Computed values

Task: estimate the HSE06 result for interstitial H next to interstitial N in monoclinic HfO2 in P21/c (net spin 0 μB at charge 0 and 1 μB at charge -1) (remark: one charge is never the lowest (negative U); the host also self-traps holes; such values missed their lab check).
Answer: PL FWHM (0 K, hole capture, initial charge -1) 0.61 eV